{"compound": "LaNb2Ru3", "space_group": "P4/mmm", "system": "+0.8% biaxial strain in the (100) plane", "method": "r2SCAN+SOC", "density of states within about 0.2 eV of the Fermi energy [states/eV per atom]": 0.618, "strain energy [meV atom⁻¹]": 2.420, "average in-plane stress (tensile positive) [GPa]": 2.669}
{"compound": "Mo3P", "space_group": "Pm-3n", "system": "at the lattice parameters of V3P", "method": "DFT-PBEsol", "density of states within about 0.2 eV of the Fermi energy [states/eV per atom]": 0.472}
{"compound": "CoPdGe2Si2", "space_group": "R-3m", "method": "DFT (LDA)", "density of states within about 0.2 eV of the Fermi energy [states/eV per atom]": 0.301}
{"compound": "Nb2Ni3Co", "space_group": "R-3m", "method": "DFT (r2SCAN)", "density of states within about 0.2 eV of the Fermi energy [states/eV per atom]": 1.480, "polycrystalline shear modulus in the Voigt-Reuss-Hill approximation [GPa]": 103.1, "VRH-averaged elastic modulus E [GPa]": 270.1, "elastic stiffness constant C11 [GPa]": 372.7, "elastic stiffness constant C12 [GPa]": 185.3, "elastic stiffness constant C13 [GPa]": 152.6}
{"compound": "Ba2LaZrO6", "space_group": "C2/m", "system": "external pressure of 4 GPa", "method": "DFT-PBEsol", "density of states within about 0.2 eV of the Fermi energy [states/eV per atom]": 0.868}
{"compound": "TaNi2B2", "space_group": "I4/mmm", "system": "on the lattice of HfNi2B2", "method": "hybrid DFT (HSE06)", "density of states within about 0.2 eV of the Fermi energy [states/eV per atom]": 0.426}
{"compound": "Cu5Ga", "space_group": "Cmmm", "method": "WC", "density of states within about 0.2 eV of the Fermi energy [states/eV per atom]": 0.319}
{"compound": "Sc2CH2", "space_group": "P-3m1", "system": "+0.5% (0001) biaxial strain", "method": "DFT-PBEsol", "density of states within about 0.2 eV of the Fermi energy [states/eV per atom]": 0.146, "strain energy [meV atom⁻¹]": 0.481, "average in-plane stress (tensile positive) [GPa]": 1.429}
{"compound": "HfVGa", "space_group": "Imma", "method": "DFT (LDA)", "density of states within about 0.2 eV of the Fermi energy [states/eV per atom]": 0.951}
{"compound": "TiIrRhCu", "space_group": "Pmmm", "method": "SOGGA11", "density of states within about 0.2 eV of the Fermi energy [states/eV per atom]": 0.917, "⟨vF⟩ [10⁵ m/s]": 2.752}
{"compound": "Y2AlSi2", "space_group": "Immm", "system": "-0.5% (001) biaxial strain", "method": "MS2", "density of states within about 0.2 eV of the Fermi energy [states/eV per atom]": 0.438}
{"compound": "YAgGe", "space_group": "P63mc", "method": "MS-PBEl", "density of states within about 0.2 eV of the Fermi energy [states/eV per atom]": 0.136}
{"compound": "NbMoCN", "space_group": "P-6m2", "method": "WC", "density of states within about 0.2 eV of the Fermi energy [states/eV per atom]": 0.328}
{"compound": "HfZrVN3", "space_group": "P3m1", "system": "at the lattice parameters of HfZrTiN3", "method": "hybrid DFT (HSE06)", "density of states within about 0.2 eV of the Fermi energy [states/eV per atom]": 0.408}
{"compound": "WPdPt", "space_group": "Cmcm", "system": "+3.6% (100) biaxial strain", "method": "vdW-DF3-opt1", "density of states within about 0.2 eV of the Fermi energy [states/eV per atom]": 0.662}
{"compound": "Ca2Rh3Ni", "space_group": "R-3m", "system": "-1% uniaxial strain along [1-100]", "method": "hybrid DFT (HSE06)", "density of states within about 0.2 eV of the Fermi energy [states/eV per atom]": 0.572, "strain energy [meV atom⁻¹]": 0.767, "axial stress under uniaxial loading (tensile positive) [GPa]": -1.489}
{"compound": "ScCo2In", "space_group": "Fm-3m", "method": "DFT-PBEsol", "density of states within about 0.2 eV of the Fermi energy [states/eV per atom]": 0.417, "⟨vF⟩ [10⁵ m/s]": 2.866, "polycrystalline shear modulus in the Voigt-Reuss-Hill approximation [GPa]": 82.59, "VRH-averaged elastic modulus E [GPa]": 209.4, "elastic stiffness constant C11 [GPa]": 239.7, "elastic stiffness constant C12 [GPa]": 105.9}
{"compound": "Ti4ZnInN2", "space_group": "P-6m2", "system": "uniaxially strained by -3% along [1-100], zero transverse strain", "method": "DFT-PBEsol", "density of states within about 0.2 eV of the Fermi energy [states/eV per atom]": 0.465, "strain energy [meV atom⁻¹]": 10.99, "axial stress under uniaxial loading (tensile positive) [GPa]": -9.322}
{"compound": "rutile-type IrO2", "system": "+2% uniaxial strain parallel to [110]", "method": "hybrid DFT (HSE06)", "density of states within about 0.2 eV of the Fermi energy [states/eV per atom]": 0.389}
{"compound": "RuPdP", "space_group": "P4/nmm", "method": "optB86b-vdW", "density of states within about 0.2 eV of the Fermi energy [states/eV per atom]": 0.691}
{"compound": "Pt3Cd", "space_group": "Pm-3m", "system": "+0.8% (001) biaxial strain", "method": "hybrid DFT (HSE06)", "density of states within about 0.2 eV of the Fermi energy [states/eV per atom]": 0.729, "⟨vF⟩ [10⁵ m/s]": 5.356, "strain energy [meV atom⁻¹]": 1.183, "average in-plane stress (tensile positive) [GPa]": 1.253}
{"compound": "MoAs", "space_group": "P-6m2", "system": "-3% uniaxial strain parallel to [0001]", "method": "hybrid DFT (HSE06)", "density of states within about 0.2 eV of the Fermi energy [states/eV per atom]": 0.379, "⟨vF⟩ [10⁵ m/s]": 6.248}
{"compound": "TaMn4Rh", "space_group": "F-43m", "method": "DFT-PBEsol", "remark": "doubtful: the average over energy may be far from the value at the Fermi level itself, and can even change the other way", "density of states within about 0.2 eV of the Fermi energy [states/eV per atom]": 0.976}
{"compound": "MnNi", "space_group": "P-6m2", "method": "DFT (r2SCAN)", "remark": "not the ground state; doubtful", "density of states within about 0.2 eV of the Fermi energy [states/eV per atom]": 1.417, "⟨vF⟩ [10⁵ m/s]": 2.833}